[HSE06] H₄SnNI₃ in R3: minimum optical phonon frequency ω_min at the Γ point (imaginary modes negative) = 32.96 1/cm
[PBEsol] ordered ZnS₀.₂₅Se₀.₇₅ in I-42m: minimum optical phonon frequency ω_min at the Γ point (imaginary modes negative) = 71.62 1/cm, ⟨ε_∞⟩ = 7.079, zero-frequency electronic refractive index (directional average) = 2.661, n_e − n_o = 0.001
[PBEsol] TaVNi2Al2 in P-4m2: minimum optical phonon frequency ω_min at the Γ point (imaginary modes negative) = 136.7 1/cm
[HISS] sodium metagallate (NaGaO₂) in I-42d: minimum optical phonon frequency ω_min at the Γ point (imaginary modes negative) = 149.7 1/cm
[PBEsol] Cd₂ZnSe₃ in P3m1, [0001] axis strained uniaxially by -1%: minimum optical phonon frequency ω_min at the Γ point (imaginary modes negative) = 22.69 1/cm
[HSEsol] GaZnTiIn in Pmmm: minimum optical phonon frequency ω_min at the Γ point (imaginary modes negative) = 116.1 1/cm
[r²SCAN] burnt lime (CaO), +1.6% [110] uniaxial strain, lateral dimensions fixed: minimum optical phonon frequency ω_min at the Γ point (imaginary modes negative) = 264.6 1/cm, ⟨ε_∞⟩ = 3.516, zero-frequency electronic refractive index (directional average) = 1.875; vs expt.: unstrained CaO (lime, Fm-3m): refractive index 1.838 (at 589 nm); unstrained CaO (rock-salt, Fm-3m): electronic permittivity 3.3
[HSE06] Ti₂Hf in P6/mmm: minimum optical phonon frequency ω_min at the Γ point (imaginary modes negative) = 131.0 1/cm
[LDA] 1T-palladium diselenide: minimum optical phonon frequency ω_min at the Γ point (imaginary modes negative) = 117.8 1/cm
[PET-OMAD-S (machine-learned potential)] TiScP₂ in I4₁/amd: minimum optical phonon frequency ω_min at the Γ point (imaginary modes negative) = 142.6 1/cm
[r²SCAN] SnIn₂S in I-42d, [110] axis strained uniaxially by +0.75%: minimum optical phonon frequency ω_min at the Γ point (imaginary modes negative) = 42.75 1/cm
[PBEsol] Li₂MgSbS₄ in I-42m: minimum optical phonon frequency ω_min at the Γ point (imaginary modes negative) = 45.17 1/cm